Relaxed structures from a DFT study of interstitial Ru at the 30° Shockley partial in Si (Fd-3m)

They can include metastable forms and reference structures, such as a clean host or a free molecule. Learned potentials proposed many of the starting structures, and made any amorphous part.

The defect in the dipole's cell (RuSi576, charge -2, net moment 1 μB), relaxed in r2SCAN:
577
Lattice="20.5541 -18.8822 0.9265 19.5229 18.8822 -0.7957 0 0 15.3992" pbc="T T T"
Si 11.989 9.028 -0.33
Si 27.568 9.822 -0.255
Si 16.496 5.889 -0.16
Si 25.383 6.67 -0.169
Si 25.361 9.019 -0.18
Si 14.227 9.816 -0.214
Si 14.248 12.186 -0.201
Si 16.549 3.533 -0.09
Si 23.227 3.53 -0.071
Si 23.172 5.883 -0.126
Si 18.721 6.67 -0.13
Si 18.7 9.027 -0.146
Si 20.925 9.809 -0.138
Si 20.932 12.166 -0.109
Si 23.153 12.95 -0.131
Si 16.489 12.966 -0.127
Si 16.538 15.329 -0.056
Si 23.188 15.306 -0.064
Si 21.018 2.741 -0.05
Si 18.785 16.112 -0.023
Si 12.382 -0.412 0.147
Si 18.917 -0.398 0.082
Si 14.553 0.389 0.072
Si 21.121 0.387 0.061
Si 25.755 -2.742 0.237
Si 12.425 -2.779 0.274
Si 10.287 -6.033 0.445
Si 10.285 -3.725 0.444
Si 30.276 -3.559 0.368
Si 30.966 -0.82 0.356
Si 30.289 -5.925 0.486
Si 8.048 -6.728 0.563
Si 5.873 -2.774 0.676
Si 32.56 -2.849 0.654
Si 5.95 -0.393 0.853
Si 3.784 0.407 0.945
Si 39.528 -0.402 1.078
Si 37.332 0.398 1.119
Si 4.062 2.762 1.168
Si 6.332 3.527 1.247
Si 6.377 5.892 1.321
Ru 32.917 -0.643 1.396
Si 33.132 3.623 1.453
Si 33.137 5.955 1.493
Si 8.626 6.647 1.515
Si 28.707 6.709 1.622
Si 28.69 9.049 1.64
Si 10.875 9.839 1.571
Si 9.187 -0.623 1.723
Si 10.95 2.693 1.678
Si 30.943 2.837 1.708
Si 13.134 5.879 1.673
Si 26.508 5.894 1.744
Si 15.364 6.671 1.749
Si 15.351 9.034 1.723
Si 13.174 3.517 1.758
Si 26.553 3.539 1.796
Si 19.839 5.883 1.804
Si 22.058 6.665 1.798
Si 22.034 9.018 1.784
Si 17.583 9.816 1.774
Si 24.251 9.8 1.753
Si 24.251 12.149 1.776
Si 17.596 12.178 1.799
Si 19.828 12.958 1.823
Si 28.941 -0.321 1.936
Si 24.476 0.391 1.946
Si 17.678 2.744 1.857
Si 24.352 2.745 1.853
Si 19.896 3.528 1.864
Si 19.875 15.317 1.894
Si 22.104 16.108 1.884
Si 15.6 -0.401 2.044
Si 22.271 -0.399 1.98
Si 11.249 0.368 2.044
Si 17.805 0.391 2.004
Si 17.958 -16.113 2.104
Si 20.183 -15.318 2.086
Si 20.182 -3.535 2.114
Si 15.729 -2.754 2.134
Si 22.398 -2.752 2.116
Si 20.24 -12.96 2.159
Si 15.825 -12.15 2.214
Si 22.47 -12.177 2.173
Si 15.825 -9.804 2.239
Si 22.49 -9.816 2.201
Si 18.041 -9.022 2.2
Si 24.722 -9.036 2.244
Si 18.019 -6.671 2.186
Si 24.715 -6.671 2.22
Si 20.237 -5.889 2.173
Si 13.53 -3.553 2.2
Si 26.922 -3.509 2.193
Si 13.573 -5.906 2.252
Si 26.948 -5.879 2.289
Si 9.169 -2.883 2.335
Si 29.161 -2.688 2.256
Si 29.198 -9.854 2.396
Si 11.388 -9.064 2.359
Si 11.376 -6.726 2.38
Si 31.129 0.598 2.428
Si 31.445 -6.662 2.451
Si 6.94 -5.957 2.505
Si 33.682 -5.86 2.628
Si 6.96 -3.618 2.551
Si 33.713 -3.462 2.674
Si 7.256 0.364 2.702
Si 35.981 -2.723 2.788
Si 2.711 -0.406 2.863
Si 0.521 0.401 2.914
Si 36.173 -0.354 3.017
Si 34.015 0.565 3.144
Si 7.479 2.705 3.155
Si 34.216 2.877 3.373
Si 32.031 6.722 3.44
Si 9.75 3.433 3.536
Si 9.753 5.824 3.473
Si 11.99 9.031 3.522
Si 29.804 3.711 3.567
Si 29.794 6.02 3.561
Si 11.988 6.65 3.571
Si 14.223 9.831 3.63
Si 27.583 9.808 3.592
Si 14.236 12.207 3.64
Si 14.317 2.735 3.724
Si 27.664 2.769 3.723
Si 16.491 5.885 3.689
Si 23.182 5.883 3.721
Si 18.717 6.669 3.72
Si 25.394 6.673 3.675
Si 18.7 9.027 3.7
Si 25.368 9.023 3.667
Si 20.926 9.81 3.711
Si 20.938 12.168 3.736
Si 16.48 12.977 3.719
Si 23.162 12.952 3.716
Si 27.732 0.403 3.845
Si 21.027 2.742 3.797
Si 16.542 3.527 3.761
Si 23.236 3.529 3.775
Si 16.524 15.342 3.788
Si 23.209 15.31 3.779
Si 18.772 16.116 3.83
Si 18.957 -0.397 3.92
Si 25.55 -0.394 3.905
Si 21.16 0.39 3.901
Si 21.272 -16.113 4.002
Si 23.516 -15.321 4.026
Si 19.06 -2.75 4.029
Si 14.444 0.386 3.952
Si 16.908 -15.274 4.061
Si 23.577 -12.961 4.1
Si 16.931 -12.929 4.124
Si 19.147 -12.154 4.094
Si 19.154 -9.802 4.123
Si 21.377 -9.025 4.123
Si 21.357 -6.67 4.107
Si 16.906 -5.891 4.113
Si 23.582 -5.892 4.13
Si 16.852 -3.539 4.058
Si 23.536 -3.536 4.059
Si 12.418 -2.775 4.13
Si 25.76 -2.742 4.089
Si 12.231 -0.43 4.052
Si 25.819 -12.186 4.162
Si 25.847 -9.817 4.182
Si 14.715 -9.026 4.175
Si 14.696 -6.679 4.165
Si 28.097 -6.649 4.241
Si 12.509 -9.83 4.257
Si 28.086 -9.031 4.292
Si 10.245 -5.914 4.301
Si 30.334 -5.821 4.334
Si 10.226 -3.553 4.307
Si 30.36 -3.425 4.259
Si 8.046 -6.727 4.412
Si 5.915 -2.793 4.517
Si 32.632 -2.669 4.62
Si 6.131 -0.431 4.64
Si 3.923 0.391 4.747
Si 39.465 -0.396 4.947
Si 30.929 0.623 4.859
Si 37.265 0.41 4.998
Si 4.083 2.756 5.006
Si 33.01 -0.345 5.073
Si 6.347 3.52 5.079
Si 6.387 5.889 5.161
Si 33.126 3.661 5.309
Si 30.93 2.89 5.423
Si 33.134 5.986 5.36
Si 8.632 6.651 5.358
Si 10.874 9.851 5.417
Si 10.923 2.678 5.543
Si 13.125 5.868 5.524
Si 28.698 6.723 5.519
Si 28.687 9.059 5.515
Si 13.159 3.501 5.612
Si 26.546 3.545 5.645
Si 19.842 5.883 5.65
Si 26.501 5.899 5.6
Si 15.357 6.667 5.595
Si 22.06 6.664 5.643
Si 15.348 9.033 5.564
Si 22.034 9.017 5.631
Si 17.582 9.815 5.618
Si 24.251 9.797 5.601
Si 24.247 12.146 5.629
Si 17.598 12.177 5.639
Si 28.965 -0.355 5.733
Si 17.684 2.743 5.701
Si 24.347 2.745 5.71
Si 19.899 3.528 5.71
Si 19.831 12.957 5.666
Si 19.884 15.316 5.733
Si 22.115 16.109 5.722
Si 15.633 -0.402 5.849
Si 17.829 0.392 5.825
Si 24.457 0.392 5.828
Si 20.182 -15.316 5.945
Si 22.257 -0.399 5.852
Si 17.953 -16.108 5.969
Si 20.237 -12.957 6.012
Si 22.467 -12.172 6.026
Si 18.019 -6.668 6.041
Si 20.236 -5.887 6.026
Si 13.536 -3.556 6.048
Si 20.182 -3.534 5.966
Si 15.734 -2.755 5.975
Si 22.399 -2.751 5.967
Si 11.094 0.348 5.993
Si 15.829 -12.142 6.066
Si 15.826 -9.797 6.093
Si 22.49 -9.812 6.052
Si 18.043 -9.019 6.053
Si 24.723 -9.032 6.096
Si 24.718 -6.669 6.069
Si 13.578 -5.908 6.095
Si 26.95 -5.876 6.138
Si 26.921 -3.509 6.051
Si 29.156 -2.691 6.118
Si 29.202 -9.848 6.242
Si 11.387 -9.064 6.187
Si 11.379 -6.728 6.182
Si 31.443 -6.645 6.3
Si 9.143 -2.873 6.312
Si 6.935 -5.961 6.359
Si 6.942 -3.623 6.429
Si 33.686 -5.876 6.493
Si 33.721 -3.503 6.565
Si 35.987 -2.749 6.663
Si 2.769 -0.403 6.654
Si 0.573 0.401 6.714
Si 7.094 0.392 6.653
Si 36.16 -0.385 6.934
Si 9.145 -0.62 6.966
Si 7.449 2.723 7.023
Si 33.958 0.434 7.089
Si 34.162 2.796 7.2
Si 9.745 5.831 7.324
Si 32.024 6.739 7.304
Si 9.734 3.443 7.39
Si 29.847 3.565 7.417
Si 29.826 5.922 7.411
Si 11.983 6.651 7.419
Si 11.989 9.031 7.367
Si 27.567 9.824 7.445
Si 16.498 5.884 7.532
Si 25.382 6.671 7.528
Si 18.702 9.027 7.547
Si 25.36 9.02 7.518
Si 14.228 9.817 7.478
Si 14.251 12.187 7.492
Si 14.331 2.733 7.568
Si 21.019 2.742 7.649
Si 27.659 2.771 7.57
Si 16.551 3.53 7.605
Si 23.228 3.53 7.627
Si 23.172 5.883 7.573
Si 18.722 6.67 7.566
Si 20.927 9.808 7.559
Si 20.933 12.165 7.585
Si 23.154 12.949 7.566
Si 16.494 12.96 7.569
Si 16.551 15.319 7.643
Si 23.189 15.306 7.632
Si 25.628 -0.392 7.74
Si 27.836 0.423 7.666
Si 18.796 16.109 7.677
Si 21.289 -16.114 7.846
Si 12.382 -0.413 7.846
Si 18.919 -0.397 7.78
Si 14.553 0.387 7.77
Si 21.126 0.388 7.759
Si 16.864 -15.308 7.915
Si 23.53 -15.324 7.867
Si 23.583 -12.964 7.944
Si 19.134 -12.17 7.946
Si 16.844 -3.536 7.909
Si 23.535 -3.534 7.909
Si 19.051 -2.749 7.879
Si 25.76 -2.743 7.942
Si 16.911 -12.952 7.978
Si 25.825 -12.194 8.007
Si 19.149 -9.813 7.973
Si 25.847 -9.824 8.03
Si 14.708 -9.027 8.029
Si 21.373 -9.03 7.974
Si 14.685 -6.679 8.019
Si 21.358 -6.673 7.956
Si 16.896 -5.888 7.965
Si 23.584 -5.892 7.979
Si 12.425 -2.78 7.973
Si 12.49 -9.802 8.116
Si 28.085 -9.038 8.141
Si 28.088 -6.657 8.093
Si 10.288 -6.034 8.146
Si 10.285 -3.725 8.144
Si 30.326 -3.438 8.129
Si 30.322 -5.83 8.191
Si 8.047 -6.726 8.263
Si 5.875 -2.776 8.373
Si 32.598 -2.708 8.505
Si 5.951 -0.394 8.547
Si 3.787 0.408 8.637
Si 39.556 -0.406 8.768
Si 37.369 0.4 8.819
Si 4.064 2.762 8.867
Si 6.333 3.527 8.946
Si 32.829 -0.375 9.005
Si 6.378 5.892 9.019
Si 33.117 3.612 9.167
Si 33.132 5.951 9.202
Si 8.626 6.647 9.213
Si 28.698 6.723 9.333
Si 28.686 9.06 9.347
Si 10.874 9.839 9.266
Si 9.186 -0.624 9.422
Si 10.95 2.692 9.376
Si 30.909 2.876 9.379
Si 13.134 5.875 9.368
Si 26.502 5.9 9.445
Si 15.367 6.659 9.44
Si 15.358 9.016 9.408
Si 13.174 3.514 9.455
Si 26.547 3.547 9.5
Si 19.839 5.883 9.502
Si 22.057 6.665 9.497
Si 22.033 9.019 9.483
Si 17.586 9.809 9.469
Si 24.25 9.801 9.451
Si 24.249 12.15 9.475
Si 17.603 12.169 9.496
Si 19.833 12.953 9.52
Si 24.477 0.392 9.649
Si 17.678 2.745 9.556
Si 24.349 2.746 9.555
Si 19.896 3.528 9.563
Si 19.882 15.311 9.594
Si 22.109 16.105 9.582
Si 15.6 -0.4 9.743
Si 22.271 -0.399 9.679
Si 28.829 -0.368 9.672
Si 11.247 0.367 9.742
Si 17.805 0.392 9.702
Si 17.965 -16.113 9.808
Si 20.19 -15.319 9.787
Si 20.176 -3.535 9.812
Si 15.729 -2.753 9.834
Si 22.391 -2.752 9.811
Si 20.24 -12.962 9.859
Si 15.822 -12.155 9.92
Si 22.47 -12.179 9.872
Si 15.822 -9.806 9.942
Si 22.488 -9.82 9.901
Si 18.039 -9.025 9.901
Si 24.72 -9.041 9.944
Si 18.017 -6.673 9.887
Si 24.709 -6.678 9.919
Si 20.234 -5.89 9.873
Si 13.53 -3.551 9.9
Si 26.899 -3.525 9.907
Si 13.572 -5.903 9.954
Si 26.939 -5.888 9.991
Si 9.168 -2.883 10.034
Si 29.122 -2.7 9.989
Si 30.901 0.612 9.978
Si 29.199 -9.853 10.093
Si 11.386 -9.057 10.069
Si 11.375 -6.721 10.085
Si 31.447 -6.661 10.147
Si 6.94 -5.957 10.207
Si 33.696 -5.903 10.337
Si 6.959 -3.618 10.251
Si 33.737 -3.535 10.412
Si 7.252 0.362 10.4
Si 36.008 -2.77 10.504
Si 2.723 -0.408 10.558
Si 0.536 0.396 10.611
Si 36.294 -0.416 10.733
Si 34.127 0.373 10.854
Si 7.477 2.702 10.853
Si 34.199 2.755 11.038
Si 9.748 3.429 11.234
Si 9.751 5.819 11.17
Si 32.031 6.711 11.151
Si 11.99 9.017 11.214
Si 29.797 3.707 11.275
Si 29.791 6.017 11.264
Si 11.987 6.64 11.267
Si 14.234 9.786 11.319
Si 27.58 9.81 11.3
Si 14.26 12.142 11.326
Si 14.316 2.735 11.423
Si 27.654 2.766 11.424
Si 16.491 5.885 11.389
Si 23.179 5.884 11.422
Si 18.717 6.668 11.42
Si 25.39 6.677 11.377
Si 18.7 9.026 11.401
Si 25.365 9.027 11.368
Si 20.926 9.809 11.411
Si 20.939 12.167 11.438
Si 16.49 12.95 11.422
Si 23.162 12.951 11.417
Si 21.025 2.743 11.498
Si 16.542 3.527 11.461
Si 23.234 3.53 11.477
Si 16.539 15.31 11.505
Si 23.21 15.309 11.481
Si 18.781 16.105 11.531
Si 18.954 -0.396 11.619
Si 25.537 -0.394 11.617
Si 21.157 0.39 11.599
Si 27.717 0.403 11.585
Si 21.274 -16.117 11.704
Si 23.516 -15.324 11.726
Si 19.058 -2.75 11.729
Si 14.443 0.386 11.651
Si 16.881 -15.319 11.76
Si 16.916 -12.962 11.825
Si 23.575 -12.965 11.8
Si 19.135 -12.174 11.794
Si 19.145 -9.818 11.822
Si 21.368 -9.036 11.822
Si 21.35 -6.679 11.806
Si 16.905 -5.892 11.813
Si 23.574 -5.899 11.828
Si 16.851 -3.54 11.758
Si 23.514 -3.542 11.756
Si 12.418 -2.774 11.831
Si 25.728 -2.745 11.787
Si 12.23 -0.428 11.752
Si 25.818 -12.191 11.862
Si 25.842 -9.824 11.881
Si 14.714 -9.029 11.877
Si 14.695 -6.68 11.866
Si 28.088 -6.664 11.94
Si 12.51 -9.838 11.962
Si 28.082 -9.043 11.991
Si 10.242 -5.909 12.003
Si 30.325 -5.844 12.034
Si 10.225 -3.549 12.008
Si 30.338 -3.454 11.967
Si 8.044 -6.725 12.117
Si 5.915 -2.794 12.218
Si 32.622 -2.72 12.329
Si 6.129 -0.432 12.342
Si 30.975 0.584 12.435
Si 3.92 0.388 12.45
Si 39.497 -0.409 12.65
Si 37.309 0.389 12.716
Si 4.081 2.752 12.707
Si 33.046 -0.403 12.786
Si 6.345 3.514 12.779
Si 6.383 5.881 12.86
Si 33.146 3.582 13.004
Si 33.143 5.927 13.049
Si 30.94 2.839 13.101
Si 8.629 6.638 13.057
Si 10.869 9.823 13.112
Si 10.922 2.678 13.243
Si 13.124 5.867 13.225
Si 28.704 6.709 13.23
Si 28.69 9.05 13.219
Si 13.158 3.501 13.312
Si 26.546 3.551 13.345
Si 26.5 5.902 13.3
Si 15.358 6.662 13.299
Si 22.058 6.665 13.345
Si 15.35 9.025 13.271
Si 22.032 9.018 13.333
Si 17.583 9.809 13.323
Si 24.249 9.798 13.303
Si 24.246 12.146 13.331
Si 17.601 12.17 13.349
Si 17.682 2.745 13.403
Si 24.347 2.746 13.411
Si 19.898 3.529 13.411
Si 19.841 5.883 13.351
Si 19.833 12.955 13.37
Si 19.885 15.313 13.44
Si 22.115 16.107 13.425
Si 15.632 -0.401 13.549
Si 29.035 -0.368 13.462
Si 17.828 0.393 13.525
Si 24.443 0.392 13.531
Si 20.176 -15.322 13.644
Si 22.247 -0.401 13.553
Si 17.949 -16.124 13.67
Si 20.233 -12.965 13.712
Si 22.462 -12.179 13.725
Si 18.016 -6.675 13.741
Si 20.232 -5.892 13.726
Si 13.537 -3.556 13.748
Si 20.176 -3.537 13.667
Si 26.886 -3.524 13.734
Si 15.734 -2.754 13.676
Si 22.391 -2.754 13.668
Si 11.094 0.348 13.693
Si 15.824 -12.16 13.765
Si 15.823 -9.811 13.791
Si 22.484 -9.82 13.75
Si 18.039 -9.028 13.753
Si 24.716 -9.042 13.794
Si 24.708 -6.679 13.767
Si 13.577 -5.907 13.794
Si 26.938 -5.891 13.835
Si 29.113 -2.722 13.803
Si 29.195 -9.865 13.94
Si 11.387 -9.065 13.886
Si 11.379 -6.728 13.881
Si 31.438 -6.685 13.99
Si 9.142 -2.871 14.014
Si 6.933 -5.959 14.062
Si 6.941 -3.622 14.131
Si 33.699 -5.967 14.159
Si 33.741 -3.63 14.205
Si 35.978 -2.766 14.355
Si 2.767 -0.405 14.362
Si 0.571 0.395 14.429
Si 7.092 0.392 14.356
Si 36.145 -0.399 14.614
Si 9.144 -0.619 14.668
Si 7.448 2.723 14.724
Si 33.922 0.314 14.901
Si 34.156 2.703 14.91
Si 9.745 5.829 15.026
Si 32.031 6.717 14.986
Si 9.733 3.442 15.092
Si 29.874 3.505 15.124
Si 29.841 5.878 15.109
Si 11.983 6.649 15.121
Si 14.33 2.735 15.27
Si 27.664 2.767 15.263
Si 25.623 -0.39 15.435
Si 27.831 0.424 15.36
Si 21.283 -16.119 15.547
Si 16.84 -15.332 15.612
Si 23.523 -15.331 15.567
Si 23.576 -12.973 15.644
Si 19.127 -12.178 15.645
Si 16.843 -3.538 15.61
Si 23.532 -3.535 15.609
Si 19.051 -2.751 15.581
Si 16.906 -12.971 15.676
Si 25.816 -12.207 15.706
Si 19.146 -9.82 15.672
Si 25.833 -9.843 15.728
Si 14.708 -9.033 15.725
Si 21.37 -9.034 15.673
Si 14.684 -6.683 15.717
Si 21.357 -6.676 15.656
Si 16.896 -5.891 15.664
Si 23.582 -5.893 15.679
Si 12.493 -9.819 15.804
Si 28.066 -9.07 15.84
Si 28.058 -6.701 15.788
